Crystal & Case & Method & Remark & Barrier height ΔE‡ referenced to the adsorbed reactant state [eV] & Relative energy of the TS (separated reactants = 0) [eV] & Reverse energy barrier from the product state before desorption [eV] \\
\hline
α-cristobalite SiO$_2$(101) with a single-silanol density of 4.9 nm⁻² & reaction Ge-O-H* + AlMe3 → Ge-O-AlMe2* + CH4 (next cycle's ligand exchange; following O-H* + GeCl4 → O-GeCl3* + HCl and then O-GeCl3* + H2O → O-GeCl2(OH)* + HCl and then O-GeCl2(OH)* + H2O → O-GeCl(OH)2* + HCl and then O-GeCl(OH)2* + H2O → O-Ge(OH)3* + HCl; the grafted Ge is bonded to one O of the surface), A$_{cell}$ = 1.63 nm² & HSE06-D3(BJ)//r2SCAN+rVV10 with a CCSD(T) cluster correction & r2SCAN+rVV10 missed its lab check on barriers & 0.66 & -0.56 & 1.78 \\